First-principles data

formula & space group & theory & remark & mixing enthalpy (reference states: In and Ga, both in space group I4/mmm) [meV/atom] \\
\hline
ordered In$_{0.625}$Ga$_{0.375}$ & No. 69 & HISS & doubtful: it includes the strain energy of another functional's geometry & 37.14 \\